First-principles data

Task: estimate the DFT (r2SCAN) result for an excess nitrogen atom in a-Ti35Al15N50 (in one cell, at the highest saddle of the easiest endless path, with nearby atoms Ti 1.81, Ti 1.98, Ti 2.23 Å away) (remark: a learned potential made the glass; no mode is imaginary here, as the unstable one also moves the host).
Answer: nitrogen vibrational wavenumber in the fixed host (lowest of three modes) 177 1/cm, N vibrational frequency (host atoms fixed, middle of three modes) 428 1/cm and ω_max of the three N vibrational modes in the frozen-host approximation 748 1/cm

Task: estimate the DFT (r2SCAN) result for an O atom (bonded to 2 In and 2 Zn; 3.20 Å from the defect) at an O vacancy with one H 4.6 Å away (charge -1; as H on metal; the missing O was bonded to 3 In and 1 Zn; the metals nearest to the vacant site are In at 1.7 Å, In at 2.3 Å, In at 2.5 Å, In at 2.5 Å and Zn at 3.5 Å) in a-InZnO (In:Zn = 1:1) (remark: not checked against measurements; a learned potential made the glass; it may ionize in a larger cell; metals trap two of the electrons, and in HSE06 such forms are almost never as stable as charge +1; without the cell's charged background, about 0.2 eV higher per unit of positive charge; with the core hole its sign may differ).
Answer: initial-state O 1s core-level shift (CLS) from the mean O binding energy in the defect-free film -0.22 eV and initial-state O 1s core-level binding energy shift relative to the same atom in the defect-free structure -0.23 eV